Simulation summary

We ran DFT (r2SCAN) on Cr$_4$CaO$_8$ (R$\bar{3}$m, No. 166) and found that its Curie temperature is 195 K, its mean field temperature is 343 K, its Curie Weiss temperature is 316 K, its magnon bandwidth is 108 meV, its spin wave stiffness is 54 meV Å² and its exchange stiffness is 1.4 pJ/m.
When CoMoP (Pnma, No. 62) is calculated with DFT (r2SCAN), the Curie temperature is 99 K, the mean field temperature is 119 K, the Curie Weiss temperature is 119 K and the magnon bandwidth is 239 meV.
We ran DFT (r2SCAN) on Zr2Fe2Ga (P4/mbm) and found that its Curie temperature is 582 K.
We ran DFT (r2SCAN) on MnCr2TiO6 (R3) and found that its Curie temperature is 186 K, its mean field temperature is 275 K, its Curie Weiss temperature is -287 K, its magnon bandwidth is 40 meV, its spin wave stiffness is 647 meV Å² and its exchange stiffness is 2.5 pJ/m.
When Rh$_2$Ca$_2$O$_7$ (Fd$\bar{3}$m, No. 227) is calculated with DFT (r2SCAN), the Curie temperature is 215 K.
When Mg$_3$Ag$_5$F$_{12}$ (P$\bar{6}$2m, No. 189) is calculated with DFT (r2SCAN), the Curie temperature is 28 K, the mean field temperature is 50 K, the Curie Weiss temperature is 50 K, the magnon bandwidth is 386 meV, the spin wave stiffness is 199 meV Å² and the exchange stiffness is 0.25 pJ/m.
We ran DFT (r2SCAN) on Zr$_2$InBa$_3$O$_9$ (P$\bar{3}$m1, No. 164) and found that its Curie temperature is 67 K, its spin wave stiffness is 690 meV Å² and its exchange stiffness is 1.2 pJ/m.
When GaCoHf$_4$ (I422, No. 97) is calculated with DFT (r2SCAN), the Curie temperature is 126 K, the mean field temperature is 196 K, the Curie Weiss temperature is 196 K, the magnon bandwidth is 333 meV, the spin wave stiffness is 619 meV Å² and the exchange stiffness is 1.2 pJ/m.
We ran DFT (r2SCAN) on MnRu (Pm-3m) and found that its Curie temperature is 384 K, its mean field temperature is 524 K, its Curie Weiss temperature is 524 K, its spin wave stiffness is 252 meV Å² and its exchange stiffness is 12 pJ/m.
We ran DFT (r2SCAN) on SrAlP$_2$O$_8$ (P$\bar{3}$m1, No. 164) and found that its Curie temperature is 90 K, its spin wave stiffness is 509 meV Å² and its exchange stiffness is 1.3 pJ/m.
We ran r²SCAN+U on Ir$_2$EuB$_2$ (Fddd, No. 70) and found that its Curie temperature is 22 K, its mean field temperature is 31 K, its Curie Weiss temperature is 31 K and its magnon bandwidth is 3.6 meV.
We ran DFT (r2SCAN) on Ir$_4$Ni$_3$V$_2$ (C2/m, No. 12) and found that its Curie temperature is 126 K, its mean field temperature is 164 K, its Curie Weiss temperature is 152 K and its magnon bandwidth is 336 meV.